- In-Zn-O in the amorphous phase (In:Zn at. ratio 5:1), O atom (neighbours In at 2.18 Å (which has 6 O), In at 2.23 Å (5 O), In at 2.28 Å (6 O), In at 2.29 Å (6 O)), quenched structure 5, no defects, broadening of 1 eV, energy axis shifted so the ZnO peak matches experiment: r²SCAN with half a core hole (remark: such values missed their lab check; a learned potential made the glass) O K-edge XANES onset energy at σ = 0.25 Mb 531.19 eV, O K-edge XAS centroid (528–548 eV) 538.03 eV, energy of the 1st of 3 peaks in the oxygen K-edge X-ray absorption spectrum 533.8 eV, hν at the 2nd of 3 O K-edge absorption maxima 537.5 eV, O K-edge absorption peak energy (3rd of 3 peaks) 544.3 eV
- gas-phase dissociative electron attachment e⁻ + Sc(OEt)3 → Sc(OEt)2⁻ + OEt: PBE0-D3(BJ)//ωB97X-D3(BJ) (remark: not checked against measurements; a structure keeps a stray imaginary mode) thermodynamic threshold energy at 0 K 4.07 eV
- V_O–2H complex near the a-Al2O3/β-Ga2O3(-201) interface, in the amorphous Al2O3, 0.7 Å away from interface 2: TASK (remark: one site in one model; shallow levels aren't counted; the passivant doesn't stay bonded at the defect; its depth differs with its charge) favoured charge state q at E_F = E_VBM of β-Ga2O3 4 e, most stable charge state q with Fermi level at the conduction-band minimum of β-Ga2O3 2 e
- amorphous SiO2 surface with 4.1 OH groups per nm², band of the rock of CH3 bonded to Si (mixed with the antisymmetric Si-C stretch of CH3 bonded to Si; the 3rd highest in wavenumber of 3 such; one mode per cell) at the reacting site after the step O-H* + SiMe3(OMe) → O-SiMe2(OMe)* + CH4, lateral cell size 1.5 nm²: DFT-PBEsol (remark: not checked against measurements; one small patch, and a learned potential made the glass; the product may have lower forms; rough, from few k-points) infrared band strength per cell, summed over the two in-plane axes 14 km/mol